Calculated properties

| formula | theory | remark | formation enthalpy of the neutral defect with respect to H2(g) [eV] |
|---|---|---|---|
| isolated H adatom on an unsupported 1T-ZrSe2 monolayer | r2SCAN+rVV10 | depends on the cell's size; not checked against measurements | 0.92 |